Calculations on the Ba-Cu-Zn compound BaCu3Zn2 in P6/mmm with r2SCAN yield a plasma frequency of 5.81 eV, a rms Fermi velocity of 7.33 ×10⁵ m/s, a resistivity times mean free path of 11.6 ×10⁻¹⁶ Ω m², a lowest plasma frequency of 4.67 eV, a highest plasma frequency of 7.59 eV and a resistivity times mean free path along best axis of 7.25 ×10⁻¹⁶ Ω m². Calculations on the Mn-Fe compound Mn5Fe in Cmmm with r2SCAN yield an elastic constant (C11) of 94.2 GPa, an elastic constant (C12) of 78.6 GPa, an elastic constant (C13) of 63.2 GPa, an elastic constant (C22) of 172 GPa, an elastic constant (C23) of -2.5 GPa and an elastic constant (C33) of 188 GPa. Calculations on AmCrOS2 in C2/m with r2SCAN yield a volume of 16.5 Å³/atom. Calculations on Ca2Mg3Pt2 in C2/m with r2SCAN yield a colour CIELAB (L*) of 86, a colour CIELAB (a*) of -2, a colour CIELAB (b*) of 18 and a colour CIELAB (C*) of 18.